DFT results

2-atom Au cluster on the W(110) surface, lowest-energy non-flat-lying structure by r²SCAN+rVV10 → shortest Au-Au distance within the cluster 2.51 Å, shortest distance to a surface W atom 2.65 Å, net Bader charge on the cluster -0.74 e, net Hirshfeld spin moment on the cluster 0.0 μB, adhesion energy against the free cluster frozen in this shape (positive if bound) 3.86 eV
slab model of the tetragonal HfO2 (101) surface (P42/nmc, free-standing, 5 cation layers), indices referred to a 3.6 × 3.6 × 5.2 Å cell, 1 × (2 N substituting for 3 O) per 45 Å² surface cell on each side by one-shot HSE06 on r²SCAN+rVV10 orbitals and geometries (remark: not checked against measurements) → energy of the crystal that it was cut from relative to the bulk monoclinic (P21/c) phase 155.5 meV per cation
bare Ru(0001) surface, (2,4-dimethylpentadienyl)(ethylcyclopentadienyl)ruthenium adsorbed on a full inhibitor layer of butanal (bound by butanal → C4H7O* + ½ H2; 3.8 per nm²), less one molecule per cell,, 1.57 nm² supercell by transition-state theory on optB88-vdW//r²SCAN+rVV10 (remark: not checked against measurements; with estimated vibrations) → Arrhenius activation energy of molecular desorption (250 °C) 0.86 eV, log10 of the rate constant of molecular desorption in s⁻¹ (150 °C) 8.6, log10 of the rate constant of molecular desorption in s⁻¹ (250 °C) 10.6, log10 of the rate constant of molecular desorption in s⁻¹ (350 °C) 11.9
amorphous oxide with a metal composition of In:Ga:Zn = 2:2:1, O atom (bonded to 1 In, 1 Ga and 2 Zn; 3.42 Å from the defect) at interstitial H (charge -1; as a hydroxyl; nearest metals Zn at 2.5 Å, In at 2.6 Å, In at 2.6 Å, Zn at 2.9 Å and Ga at 3.0 Å) by DFT (r2SCAN) (remark: not checked against measurements; a learned potential made the glass; metals trap two of the electrons, and in HSE06 such forms are almost never as stable as charge +1; includes a lasting rearrangement of the glass; without the cell's charged background, about 0.2 eV higher per unit of positive charge; with the core hole its sign may differ) → initial-state O 1s binding-energy shift (relative to its element's mean in the defect-free film) -0.05 eV, initial-state O 1s binding-energy shift (relative to the same atom without the defect) 0.20 eV
zinc(II) selenide in F-43m, 1/6[11-2](111) slip, slip between the narrowly spaced planes (glide set), biaxial in-plane strain of −2% by PBEsol on r²SCAN geometries (remark: not checked against measurements) → unstable stacking fault energy (relaxed only along the normal) 811 mJ/m², fault energy after the whole slip (relaxed only along the normal) 13.2 mJ/m²
Mo(110), with half a layer of O in threefold hollows (2×1), etch step *Mo + *OH + HCl(g) → *Mo-Cl + H2O(g) (HCl turning OH into H2O; once the site has reacted with 1 HCl), 1.12 nm² cell by r²SCAN+rVV10 (remark: not checked against measurements; a better way to the gas may need less) → desorption energy of the gaseous product 0.83 eV
amorphous InGaZnO4 of low density (4.75 g/cm³), O atom (bonded to 1 Ga and 2 Zn; 3.81 Å from the defect) at interstitial H (charge -1; as a hydroxyl; nearest metals Zn at 2.5 Å, In at 2.6 Å, Zn at 2.6 Å, In at 3.0 Å and Zn at 3.0 Å) by LAK on r²SCAN geometries (remark: such values missed their lab check; a learned potential made the glass; it may ionize in a larger cell; metals trap two of the electrons, and in HSE06 such forms are almost never as stable as charge +1) → quadrupole coupling C_Q of ¹⁷O 4.77 MHz
wurtzite indium(III) nitride in P63mc, germanium replacing indium by r²SCAN with HSE06 band edges + a hydrogenic model with r²SCAN's band mass (remark: an unsure finite-size correction; this method missed its lab check) → transition level above valence band (+1/0) 0.67 eV, transition level below conduction band (+1/0) 0.01 eV